Simulation summary

C$_8$H$_{18}$N$_2$Te$_4$ [C2/m, No. 12] by revTPSS -> calculated band gap 0.8 eV
manganese mononitride (MnN) [I4/mmm, No. 139], -1% biaxial strain in the (100) plane by PET-OMat-S (machine-learned potential) -> energy relative to the unstrained cell 2.284 meV/atom, mean in-plane stress, positive in tension -4.565 GPa